HSE06 run on 3-fold coordinated V_O with neighboring Ti and Sr in HfO2 for Δμ(O) = −3 eV finished: first-electron trap depth = 2.21 eV, effective Hubbard U of the defect = 1.15 eV, E_B = 2.80 eV